* BeSnAs₂ (R3m, no. 160): BLYP+D3(BJ) (remark: doubtful) modulus of rigidity (Hill average) 45.54 GPa, E_VRH 118.8 GPa, C11 178.6 GPa, C12 85.37 GPa, C13 51.13 GPa, C33 181.5 GPa
* Ag₃W (Fm3̄m, no. 225): EAM (force field) modulus of rigidity (Hill average) 39.23 GPa, E_VRH 107.8 GPa, maximum zone-centre phonon frequency ω_max of the modelled cell 166.5 cm⁻¹, Poisson's ratio from the Hill-averaged bulk and shear moduli 0.374